DFT results

At the SevenNet-0 (machine-learned potential) level, Ag2ZrLaSb2 in P-3m1 shows an E_f of -0.58 eV per atom.

At the r²SCAN level, iron monosilicide (FeSi) in R-3m shows a unit-cell parameter a of 3.858 Å, a length of lattice vector c of 4.727 Å, a D_calc of 6.863 g/cc, a ⟨dNN⟩ of 2.362 Å and an avg. distance from Si to its 8 NNs of 2.363 Å. As measured, FeSi (P213) has a density of 6.1 g/cm³ (300 K).

At the PBEsol level, ZnNa2O2 in Ibam shows a calculated minimum direct band gap of 1.426 eV.

At the SevenNet-l3i5 (machine-learned potential) level, CaVO2H in P4/mmm (remark: not the ground state; doubtful: it relaxed to a cell whose proportions differ from the given one's by over 8%) shows a lowest zone-centre optic mode frequency (negative when imaginary) of -385.1 cm^-1.

According to r²SCAN, LaSnO in P4/nmm has a calculated band gap Eg of 0.00 eV.

At the vdW-DF3-opt1 level, ZrBa6Se5S3 in Fmm2 shows an excess enthalpy over a mechanical mixture of Fm-3m Ba6ZrS8 and Fm-3m Ba6ZrSe8 of 10.05 meV/atom.

At the rev-vdW-DF2 level, ZnCuAuPt in Pmmm shows a cell volume per atom of 14.5 Å³ per atom.

According to r²SCAN, Zn4MgS3Te2 in Imm2 has a cell volume per atom of 23.7 Å³ per atom.

According to PBEsol, ZnMgSr in P4/nmm has a bulk elastic modulus of 31 GPa.

According to HSE06+D3, AlHgSCl in P3m1 has a cell volume per atom of 27.5 Å³ per atom.

According to HSE06, TiW2Sb in P42/mmc has a calculated band gap Eg of 0.00 eV.

According to WC, WYN3 in Pm has a calculated band gap Eg of 0.86 eV.